Computed values

## Ta$_4$SbC$_2$As (P$\bar{6}$m2, hexagonal)
PBEsol results
ΔE$_f$: -0.53 eV per atom

## BaPtZn (P6$_3$/mmc, hexagonal)
SevenNet-l3i5 (machine-learned potential) results
ΔE$_f$: -0.62 eV per atom